DFT results

Compound & Case & Method & Remark & Result \\
\hline
gaseous [PbH2]2 & - & PBE0-D3(BJ) & - & μ 0.01 D; highest occupied molecular orbital eigenvalue, ε$_{HOMO}$ -6.52 eV; theoretical E$_{gap}$ (HOMO-LUMO) 4.18 eV; zero-point vibrational energy 61.1 kJ/mol; standard molar entropy at 298 K 327 J/(mol K); strongest IR band position (harmonic) 1186 1/cm \\
grain-boundary In in bcc Mo, S3 (111)[1$\bar{1}$0] symmetric tilt boundary & solute coverage of one atom per 0.69 nm² & DFT-PBEsol & only its sign in r2SCAN was checked against measurements & change in Griffith work of interfacial separation per solute atom (Rice-Wang, negative if embrittling), solute kept at the site where cleavage finds it -1.23 eV \\
alpha-quartz silica & C–N complex (C$_{Si}$–N$_{O}$), charge 0, spin 1/2, about C1 symmetry, nucleus: O with 2 Si at 1.62 Å, 2.71 Å from the atom with the most spin & r²SCAN on HSE06 geometries & in a test radical the isotropic part was over 25% off the all-electron value & ¹⁷O Fermi contact term -2.19 MHz; uniaxial hyperfine constant b of the oxygen-17 nucleus (A∥ = a + 2b) -1.20 MHz \\
amorphous 4:2:3 indium-gallium-zinc oxide & O atom (bonded to 3 In and 1 Zn; 3.93 Å from the defect) at interstitial H (charge -1; as a hydroxyl; nearest metals In at 2.6 Å, In at 2.7 Å, In at 3.0 Å, Zn at 3.0 Å and In at 3.2 Å) & DFT-r2SCAN & such values missed their lab check; a learned potential made the glass; metals trap two of the electrons, and in HSE06 such forms are almost never as stable as charge +1; the sign means little, as η is near 1 & nuclear quadrupole coupling constant C_Q of ¹⁷O 1.98 MHz; EFG asymmetry parameter η 0.94 \\
polar orthorhombic (Pca21) HfO$_{2}$ with 25% Zr on the cation sites, the dopants filling adjacent cation planes in turn, normal to the a axis & zero stress, Hf$_{24}$Zr$_{8}$O$_{64}$ supercell, single domain, axis 1 ∥ long axis, axis 3 ∥ P (fluorite reference) & DFT-r2SCAN & not checked against measurements & piezoelectric charge constant d33 -1.7 pm/V; piezoelectric charge constant d31 -3.6 pm/V; piezoelectric charge constant d32 -2.0 pm/V; piezoelectric charge constant d15 -3.2 pm/V; piezoelectric charge constant d24 6.9 pm/V; effective piezoelectric coefficient d33,f of a clamped film along c -3.30 pm/V \\
Mn_Mo in free-standing monolayer 2H-MoSe$_{2}$ & - & r²SCAN+rVV10 & a lower bound, as the guest's own compounds aren't counted; not checked against measurements & formation energy E$_{f}$ of the neutral defect in the Mo-rich limit, relative to alpha-Mn 1.67 eV; formation energy E$_{f}$ of the neutral defect in the Se-rich limit, relative to alpha-Mn -0.38 eV \\
m-hafnium oxide & Ba–Si complex (Ba$_{Hf}$–Si$_{Hf}$), q = -2, point group C1 & HSE06 at r²SCAN's lattice & - & ⟨d(Si–O)⟩ over 2 O neighbors of the defect Si 1.655 angstrom \\
the gas-phase dissociation LaCl3(OMe2)⁺ → LaCl3 + Me2O⁺ & - & ωB97M-V//ωB97X-D3(BJ) & not checked against measurements & dissociation energy at 0 K 1.36 eV \\
β-Si3N4(0001) with 6.0 NH2 and 6.0 NH per nm² & reaction N-H* + Si2Cl6 → N-SiCl3* + SiHCl3 (first ligand exchange; SiCl3 = trichlorosilyl), 1.50 nm² cell & r²SCAN+rVV10 & not checked against measurements & overall reaction energy, from separated reactants to separated products -1.21 eV; reaction energy to the adsorbed product state, referenced to the separated reactants, before desorption -1.72 eV; desorption energy E$_{des}$ (gaseous product) 0.51 eV \\
OH-terminated α-Al$_{2}$O$_{3}$(0001) with 15.3 bridging OH nm⁻² & band of the rock of CH3 bonded to Si (mixed with the bend of OH bonded to two Al; the 2nd highest in wavenumber of 3 such; 2 modes per cell) at the reacting site after the step O-H* + SiMe3Cl → O-SiMe3* + HCl, in-plane cell area of 1.4 nm² & rev-vdW-DF2 & not checked against measurements; the product may have lower forms & infrared band strength per cell for out-of-plane polarisation 4.5 km/mol \\
Ni-site Ru in the Σ5 (310)/[001] symmetric tilt GB of NiAl with the CsCl structure & solute coverage of 3.86 nm⁻² & LAK + Landauer transport & the same calculation in r2SCAN missed its lab check on pure metals' clean boundaries; may not be converged & RA_doped − RA_clean 0.069 fΩ m²; Sharvin-corrected specific resistance 0.664 fΩ m²; electron reflection coefficient R (mean) 39.8 %; Landauer conductance divided by cross-sectional area 0.6002 ×10¹⁵ S/m² \\
the aqueous cleavage of the Si-O bond of SiF-O at a corner of the cage Si4O6, whose other corners bear H (a cluster model of SiO2) by OH⁻ & 3 further explicit waters, etchant at 1 mol/L, associative path & r²SCAN-D4/SMD//B3LYP-D4 & this method missed its lab check; the change with temperature is unreliable & log10 of the Eyring rate constant per bond (s⁻¹) at 80 °C and 1 M etchant 6.0 \\